Calculated properties

We ran a mean-field microkinetic model on RPBE//rev-vdW-DF2 (worse than guessing on published processes) on thermal ALD of Mo on Mo(110) using bis(ethylbenzene)molybdenum followed by (CH₃)₂NNH₂ (doses: 10 Pa for 2 s then 100 Pa for 10 s, with 5 s purges, PhEt: ethylbenzene) (remark: this model missed its lab check; the model has no sink for the precursor's carbon, so any that stays limits growth; saturation is unsure, as dense layers rebuild the surface; no growth of Mo, with solid C favoured; that may be false, as this functional puts deposition too far uphill) and found that its net per-cycle Mo growth at 100 °C is 0.00 atoms/nm².